{"formula": "ZrB2", "sg": "P6/mmm", "case": "dissolved K, rich limits set by the pure elements or spontaneous vacancies, ignoring other compounds", "xc": "PBEsol on r2SCAN geometries", "remark": "the same calculation in r2SCAN missed its lab check; may not be converged with the cell's size; this route is in doubt", "equilibrium activation energy for diffusion by the Zr vacancy mechanism, relative to its most stable site (Zr-rich limit) [eV]": 11.09, "Q (V_Zr mechanism, equilibrium, B-rich, from the most stable site) [eV]": 7.85}
{"formula": "magnesium oxide", "case": "As_O defect", "xc": "DD-RSH-CAM", "remark": "the carriers may be the host's own; a charge may not be stable; a further charge may be stable; this method missed its lab check", "most positive thermodynamically stable charge state [e]": 7}
{"formula": "rutile tin dioxide", "case": "Zn_Sn defect, charge +1, spin 3/2, about Cs symmetry, nucleus: Sn with 6 O at 2.02 to 2.18 Å, 3.7 Å from the atom with the most spin, mean of 2 alike", "xc": "PBEsol on HSE06 geometries", "remark": "a lower, rearranged state exists; not a gapped ground state in this method", "Voronoi spin population of the atom [electrons]": -0.005}
{"formula": "gas-phase dissociation BMe2(Me-amd)⁺ → BMe2⁺ + Me-amd", "case": "Me-amd: N,N'-dimethylacetamidinato", "xc": "ωB97M-V//ωB97X-D3(BJ)", "remark": "not checked against measurements", "0 K dissociation energy [eV]": 3.35}
{"formula": "diamond cubic Si", "sg": "Fd-3m", "case": "Sb on Si's site next to Te on Si's site, charge 0, spin 1/2, about C3v symmetry, nucleus: Si with 4 Si at 2.35 to 2.36 Å, 3.87 Å from the atom with the most spin, mean of 3 alike", "xc": "HSE06", "remark": "the cell is far too small for this state; the isotropic part lacks core polarization", "weakest principal silicon-29 hyperfine coupling [MHz]": -8.02, "²⁹Si hyperfine parameter A2 (principal values ordered by magnitude) [MHz]": -8.13, "²⁹Si HF tensor principal value Aii (largest in magnitude) [MHz]": -10.5}
{"formula": "Al4Sb3As", "sg": "P-43m", "case": "interstitial Ni, an ordered alloy, with the pure elements as reservoirs", "xc": "r2SCAN+rVV10 with HSE06 band edges", "remark": "a lower state may be missing; not checked against measurements", "energy of defect formation with the Fermi level at the gap centre [eV]": 1.19, "ground-state defect charge for EF − EV = Eg/2 [e]": 0.00}
{"formula": "cubic niobium carbide", "sg": "No. 225", "case": "Sn diffusion by exchange with a vacancy, on the C sublattice, in a pair with one C vacancy", "xc": "r²SCAN", "remark": "not checked against measurements", "solute–vacancy binding energy (positive = attractive) [eV]": -0.04}
{"formula": "InGaZnO4 in a low-density amorphous state at 5.24 g/cm³", "case": "O atom (bonded to 4 In; 3.48 Å from the defect) at an O vacancy with one H 2.6 Å away (charge -1; as H on metal; the missing O was bonded to 2 In and 2 Zn; the metals nearest to the vacant site are In at 1.6 Å, In at 2.0 Å, Zn at 2.2 Å, Zn at 2.3 Å and Ga at 3.4 Å)", "xc": "r²SCAN", "remark": "such values missed their lab check; a learned potential made the glass; metals trap two of the electrons, and in HSE06 such forms are almost never as stable as charge +1", "¹⁷O quadrupole coupling constant (C_Q) [MHz]": -2.54, "EFG tensor asymmetry": 0.53}
{"formula": "pristine (100)-oriented Si0.5Ge0.5 surface with p(2×2)-ordered asymmetric dimers", "case": "one impact of a neutral 50 eV Ar atom, perpendicular incidence, impact site 0.1 Å from the centre of the largest hollow among the top atoms, path missing Ge (2.9 Å below the top) by 0.51 Å and Ge (4.3 Å below the top) by 1.52 Å, slab temperature 0 K, depth origin at the host's highest atom, increasing downward", "xc": "r2SCAN molecular dynamics", "remark": "one trajectory, not a mean", "ΔE_pot at 394.8 fs [eV]": 14.87}
{"formula": "tetragonal PbTiO3", "sg": "P4mm", "case": "Li on Ti's site, with the pure elements as reservoirs", "xc": "rev-vdW-DF2 with HSE06 band edges", "remark": "not checked against measurements", "energy of defect formation with the Fermi level at the gap centre [eV]": 4.48, "ground-state defect charge for EF − EV = Eg/2 [e]": -3}
{"formula": "O-deficient orthorhombic Pca2_1 ZrO2 with uncompensated vacancies on 1.56% of the O sites", "case": "(001) thin film, ε_biaxial = 0%, Zr32O63 supercell, coherent switching by interchange of the polar and spacer layers", "xc": "r2SCAN+rVV10", "remark": "not checked against measurements", "ferroelectric switching barrier [meV per formula unit]": 43.3, "energy difference between the reversed and initial states at fixed dopant positions [meV per formula unit]": 7.8, "Ps = ΔP/2 along the c axis [μC cm⁻²]": 54.3}
{"formula": "a-Ga-Zn-O (cation ratio Ga:Zn = 5:1)", "case": "O atom (neighbours Ga at 1.83 Å (which has 4 O), Zn at 1.91 Å (4 O), Ga at 1.91 Å (5 O)), defect-free, melt-quenched sample 3, broadened by 1 eV, energy scale aligned to the experimental peak of ZnO", "xc": "LAK with a full core hole on r2SCAN geometries", "remark": "such values missed their lab check; a learned potential made the glass", "O K-edge absorption onset at a cross section of 0.25 Mb [eV]": 532.31, "center of mass of the O K-edge XAS spectrum between 528 and 548 eV [eV]": 538.81, "E_peak (O K-edge XAS, peak 1 of 3) [eV]": 533.9, "O K-edge absorption peak energy (2nd of 3 peaks) [eV]": 541.1, "O K-edge absorption peak energy (3rd of 3 peaks) [eV]": 544.1}